Calculated properties

Formula & Space group & Case & Functional & Remark & Result \\
\hline
hexagonal WMoTe$_2$Se$_2$ & P-6m2 & Se-on-Te antisite defect (Se$_{Te}$), in the growth environment that most promotes this defect & r2SCAN+rVV10 with HSE06 band edges & Its formation energy is below zero at every Fermi level, so either the crystal takes up this defect in bulk, or a competing phase that would limit it isn't listed & E$_f$(q = 0, E$_F$ = E$_{VBM}$) -0.12 eV \\
monoclinic Ba$_4$SrAu$_3$ & Cc & (100) face, outermost layer half a layer of Ba, subsurface Au and, on the other side, outermost layer half a layer of Ba, subsurface Sr & DFT-r2SCAN & - & mean E$_{surf}$ 0.43 J m-2; azimuthally averaged mean surface stress (tensile > 0) 0.1 N/m \\
cubic Y$_3$Au$_3$Sb$_4$ & I-43d & Au vacancy (V$_{Au}$) & r2SCAN with HSE06 band edges & - & (0/-) CTL above the VBM 0.01 eV; (0/-) CTL below the CBM 0.96 eV \\
tetragonal Cd$_2$OSe & I-42d & (110) face, outermost layer Cd, subsurface OSe, from the bulk band edges & DFT-HSE06 & - & ionization energy 6.12 eV \\
monazite-type bismuth phosphate & - & N on the O site (N$_{O}$), Wyckoff position 4e at (0.35, 0.6, 0.04) & r2SCAN with HSE06 band edges & - & zero-phonon line (ZPL) for electron capture at q = 0 3.61 eV; relaxation energy E$_{rel}$ (electron capture, initial charge 0) 1.34 eV; mean phonon energy of the q → q − 1 electron-capture transition with q = 0 64 meV; lower bound on the Huang–Rhys factor S for electron capture in charge state 0 21.0; classical electron capture barrier ΔE$_b$ (initial charge 0) 0.96 eV; peak photon energy emitted if electron capture by the 0 charge state is radiative 2.27 eV \\
NiAs-type MgTe & - & Sm on Mg's site & DFT-HSE06 & 4f levels left out & (+/0) CTL above the VBM 1.50 eV; (+/0) CTL below the CBM 0.01 eV \\
cubic Ca (calcium) & Im-3m & (211) face, outermost layer half a layer of Ca, subsurface Ca & DFT-r2SCAN & - & directionally averaged tensile surface stress -0.1 N/m \\
monoclinic AlH$_2$P$_3$O$_{10}$·2H$_2$O & P2/c & (100) face, outermost layer H, subsurface half a layer of O, H, H, half a layer of O and P & r2SCAN+rVV10 & - & Δz of surface H (positive away from the slab center) -0.75 angstrom \\